DFT results

Within CAM-B3LYP, Zr3HfSn4S12 [Pm] (remark: doubtful: it includes the strain energy of another functional's geometry) is found to have a ΔH_mix relative to SnZrS3 (Pnma) and SnHfS3 (Pnma) of 0.493 meV/atom.